Al₁₁RuY (space group C2/m) by r2SCAN meta-GGA => a 5.197 Å, unit-cell edge length b 12.61 Å, lattice constant c 7.035 Å
PdPt₄Ru (space group P4/mmm), (110) face, film thickness 7.7 Å by r²SCAN+D3(BJ) => density of states N(E) averaged over approximately EF ± 0.2 eV 1.355 states/eV per atom
Bi₃S₂Sb₃Te₇ (space group P1) by rVV10 => enthalpy of formation -0.2 eV per atom
As₃K₄PRb₈ (space group Imm2) by HSE06 hybrid DFT => volume per atom 41 Å³ per atom
ZrTiNi2InSb (space group Fdd2) by GGA-PBEsol => enthalpy of formation -0.6 eV per atom
As₂Cu₃K₃ (space group R3̄m), point defect Vac_K⁰ (18-fold site), relative to the pure elements, supercell of 32 atoms by GGA-PBEsol => E_f 1.6 eV
CrMnO₆Y₂ (space group P2₁/c), (010) face, film thickness 11.3 Å by HSEsol (remark: not the ground state) => ionization potential 5.9 eV
C₂CrTa (space group P4/mmm) by DFT-LDA => total magnetic moment per atom 0.4 μ_B/atom
CaHfGeO5 (space group C2/c), F substituting for O (site 1 of 3), 1 in 20 by GGA-PBEsol => substitution energy E_sub 0.9 eV
SrAuAg (space group Pnma), (110) surface, 7.9 Å film by r2SCAN meta-GGA => average distance from each atom to its closest neighbor 2.904 Å, film thickness measured between the outermost atomic centers 7.209 Å, minimum distance between any two atoms 2.736 Å
AgMgSr, film with its surfaces parallel to the (100) planes, slab thickness of about 9 Å, indexed in the ordered cell, Ag atoms nearest the surface replaced with Cd by HSE12+SOC => computed bandgap 0.0 eV
MgZnSe2 (space group Cm), under +0.8% of biaxial strain in the (10-10) plane ({211} on the underlying cubic axes) by GGA-PBEsol => a 7.014 Å, unit-cell edge length b 4.112 Å, lattice constant c 13.75 Å